{"formula": "rhombohedral In2NP", "sg": "R3m, #160", "xc": "DFT (PBEsol)", "density of electronic states g(E) within roughly 0.2 eV on either side of the Fermi level [states/eV per atom]": 0.127}
{"formula": "orthorhombic ordered W0.75Mo0.25S2", "sg": "Imm2, #44", "case": "uniaxial strain ∥ [100]: -3%", "xc": "GFN1-xTB (tight binding)", "direction-averaged hole mass mh (harmonic mean) [mₑ]": 0.787, "energy relative to the unstrained structure [meV/atom]": 9.617, "uniaxial stress (tension positive) [GPa]": -6.235}
{"formula": "hexagonal CaAg5", "sg": "P6/mmm, #191", "xc": "MACE-MPA-0 (machine-learned potential)", "C44 [GPa]": 23.62, "Poisson's ratio νH in the Hill approximation": 0.308, "isotropic aggregate VP [km/s]": 3.547, "speed of sound (shear waves, polycrystal) [km/s]": 1.868, "θD from elastic constants [K]": 222.9}
{"formula": "triclinic CaGe2O5", "sg": "P-1, #2", "xc": "revPBE+D3(BJ)", "direction-averaged hole mass mh (harmonic mean) [mₑ]": 2.742}